DFT results

## Hg3STe2 (space group C2), C2 order with 48% unlike pairs
MS0 results
remark: doubtful: it includes the strain energy of another functional's geometry
formation energy from the elements: -0.16 eV atom⁻¹

## CdMnPdTi (space group #47)
PBEsol+DMFT results
largest persistent d-electron local moment in the paramagnet: 1.963 μ_B
largest equal-time local magnetic moment of any d shell: 2.705 μ_B
mass enhancement m*/m: 3.219

## BaLaNSe (space group #29)
MACE-MPA-0 (machine-learned potential) results
formation energy from the elements: -1.61 eV atom⁻¹

## Ba3O5Pb (space group #215)
r²SCAN results
formation energy from the elements: -2.25 eV atom⁻¹

## C16H10HgN4O2 (space group P-1), at 2 GPa
r2SCAN+D3(BJ) results
me*: 0.74 mₑ

## Al4Ca2In3Li (space group #115)
HSE results
calculated Eg: 0.00 eV

## RbVN2 (space group Fd-3m), on the lattice of CsVN2
PET-MAD-S 1.6 (machine-learned potential) results
arithmetic mean of the Voigt and Reuss shear moduli: 40.92 GPa
E_VRH: 107.9 GPa
C11: 129.7 GPa
C12: 83.30 GPa
C44: 59.80 GPa
Poisson's ratio (Hill): 0.318

## BCaPt3 (space group #99)
GGA-PBEsol results
average volume per atom: 15.4 A^3/atom